Calculated properties

W-Mo-Pt compound WMoPt2 (P4/mmm, tetragonal) by hybrid DFT (HSE06) => DOS within ~0.2 eV of E_F 0.553 states/eV per atom, average Fermi velocity 5.423 10⁵ m/s, Hill shear modulus 165.3 GPa, Hill-averaged Young's modulus 422.5 GPa, c11 703.4 GPa, c12 58.28 GPa
Sr2ScRuO6 (Fm-3m) by HSEsol (remark: not the ground state) => magnetic moment 0.30 μB per atom